First-principles data

We ran GGA-PBEsol on molybdenum phosphide (11-20) (P-6m2) (film thickness 6.4 Å) and found that its average nearest-neighbor distance is 2.393 Å, its height difference between the highest and lowest nuclei in the film is 5.054 Å and its minimum atomic pair distance r_min is 2.360 Å.
We ran GGA-PBEsol on Ga2AlP3 (1 0 0) (Imm2) (film thickness 3.9 Å) and found that its average nearest-neighbor distance is 2.285 Å, its height difference between the highest and lowest nuclei in the film is 2.351 Å and its minimum atomic pair distance r_min is 2.280 Å.
We ran GGA-PBEsol on the (1 0 1) facet of khatyrkite (Al2Cu) (film thickness 3.7 Å) and found that its average nearest-neighbor distance is 2.469 Å, its height difference between the highest and lowest nuclei in the film is 2.313 Å and its minimum atomic pair distance r_min is 2.450 Å.
We ran GGA-PBE on AuGaPAs (11-20) (R3m) (film thickness 7.8 Å) and found that its average nearest-neighbor distance is 2.369 Å, its height difference between the highest and lowest nuclei in the film is 6.453 Å and its minimum atomic pair distance r_min is 2.318 Å.
When Cu2InAlO4 (0 1 0) (C2/m) (film thickness 6.2 Å) is calculated with GGA-PBE, the average nearest-neighbor distance is 1.877 Å, the height difference between the highest and lowest nuclei in the film is 4.812 Å and the minimum atomic pair distance r_min is 1.773 Å.
When yttrium niobate (0 0 1) (P2/c) (film thickness 8.0 Å) is calculated with GGA-PBE, the average nearest-neighbor distance is 1.938 Å, the height difference between the highest and lowest nuclei in the film is 7.294 Å and the minimum atomic pair distance r_min is 1.827 Å.
When a sheet of α-PbO (P4/nmm) (2 layers) is calculated with rev-vdW-DF2, the average nearest-neighbor distance is 2.338 Å, the out-of-plane distance between the outermost atoms is 7.549 Å and the mean layer spacing is 5.142 Å.
We ran GGA-PBEsol on the (001) surface of ReSTe (F-43m) (5.0 Å film) and found that its average nearest-neighbor distance is 2.440 Å, its height difference between the highest and lowest nuclei in the film is 3.314 Å and its minimum atomic pair distance r_min is 2.293 Å.
We ran GGA-PBE on antifluorite sodium telluride (1 1 0) (film thickness 10.4 Å) and found that its average nearest-neighbor distance is 3.100 Å, its height difference between the highest and lowest nuclei in the film is 7.682 Å and its minimum atomic pair distance r_min is 3.076 Å.
When 2H-LiNbS2 (10-10) (film thickness 5.8 Å) is calculated with GGA-PBEsol, the average nearest-neighbor distance is 2.430 Å, the height difference between the highest and lowest nuclei in the film is 4.678 Å and the minimum atomic pair distance r_min is 2.417 Å.
When the (010) surface of SnSi2CGe2 (Imm2) (3.9 Å film) is calculated with GGA-PBE, the average nearest-neighbor distance is 2.304 Å, the height difference between the highest and lowest nuclei in the film is 3.086 Å and the minimum atomic pair distance r_min is 1.961 Å.
We ran GGA-PBEsol on the (11-20) surface of Hf2PtNiGe2 (R3m) (4.2 Å film) and found that its average nearest-neighbor distance is 2.455 Å, its height difference between the highest and lowest nuclei in the film is 2.327 Å and its minimum atomic pair distance r_min is 2.350 Å.
When a 2D form of Hf6Te5SeS6 is calculated with GGA-PBEsol, the average nearest-neighbor distance is 2.616 Å, the out-of-plane distance between the outermost atoms is 3.741 Å, the lattice constant a is 6.439 Å, the b lattice parameter is 11.24 Å, the mean Se–neighbor distance (3 nearest neighbors) is 2.660 Å and the mean Te–neighbor distance (3 nearest neighbors) is 2.878 Å.
When NaLaOSe (11-20) (R3m) (film thickness 16.0 Å) is calculated with GGA-PBE, the average nearest-neighbor distance is 2.473 Å, the height difference between the highest and lowest nuclei in the film is 15.82 Å and the minimum atomic pair distance r_min is 2.147 Å.
We ran GGA-PBEsol on the (001) surface of tetragonal CsO2 (I4/mmm) (7.1 Å film) and found that its average nearest-neighbor distance is 1.828 Å, its height difference between the highest and lowest nuclei in the film is 4.669 Å and its minimum atomic pair distance r_min is 1.342 Å.
We ran GGA-PBEsol on the (11-20) surface of GaAlO3 (R3c) (9.8 Å film) and found that its average nearest-neighbor distance is 1.855 Å, its height difference between the highest and lowest nuclei in the film is 9.318 Å and its minimum atomic pair distance r_min is 1.759 Å.
When a 2D form of SnGeSe2 (Pmc21) (number of layers: 1) is calculated with rVV10, the average nearest-neighbor distance is 2.664 Å, the out-of-plane distance between the outermost atoms is 2.739 Å, the lattice constant a is 4.157 Å and the b lattice parameter is 4.466 Å.
When the (100) surface of PbSi2C3 (Imm2) (6.5 Å film) is calculated with GGA-PBE, the average nearest-neighbor distance is 1.896 Å, the height difference between the highest and lowest nuclei in the film is 5.056 Å and the minimum atomic pair distance r_min is 1.791 Å.
When FeNiAs4 (11-20) (R-3m) (film thickness 8.2 Å) is calculated with GGA-PBEsol (remark: doubtful), the average nearest-neighbor distance is 2.367 Å, the height difference between the highest and lowest nuclei in the film is 6.166 Å and the minimum atomic pair distance r_min is 2.282 Å.
We ran GGA-PBEsol on CrCoCu (1 1 0) (Imm2) (film thickness 10.1 Å) (remark: doubtful) and found that its average nearest-neighbor distance is 2.364 Å, its height difference between the highest and lowest nuclei in the film is 8.443 Å and its minimum atomic pair distance r_min is 2.248 Å.
We ran GGA-PBEsol on ZrNiSi2 (1 0 0) (Pmn21) (film thickness 7.7 Å) and found that its average nearest-neighbor distance is 2.408 Å, its height difference between the highest and lowest nuclei in the film is 6.028 Å and its minimum atomic pair distance r_min is 2.279 Å.
When TaNbC (11-20) (P3m1) (film thickness 4.7 Å) is calculated with GGA-PBEsol, the average nearest-neighbor distance is 2.091 Å, the height difference between the highest and lowest nuclei in the film is 2.971 Å and the minimum atomic pair distance r_min is 2.059 Å.
When the (010) surface of Be3ZnO4 (Amm2) (10.2 Å film) is calculated with GGA-PBE, the average nearest-neighbor distance is 1.627 Å, the height difference between the highest and lowest nuclei in the film is 9.070 Å and the minimum atomic pair distance r_min is 1.507 Å.
When PtPdCu2 (0 1 0) (C2/m) (film thickness 8.2 Å) is calculated with GGA-PBE, the average nearest-neighbor distance is 2.597 Å, the height difference between the highest and lowest nuclei in the film is 6.829 Å and the minimum atomic pair distance r_min is 2.555 Å.